At the r²SCAN level, CsK4GeO3(NH)(NH2) [P1] (gap: HSE06, wavelength: 589, thickness: 500) shows a theoretical Kane energy at the minimum direct band gap of 0.43 eV.
According to r²SCAN, Sb2O5 [C2/c] (gap: G0W0, wavelength: 589, thickness: 500) has a theoretical Kane energy at the minimum direct band gap of 0.00 eV.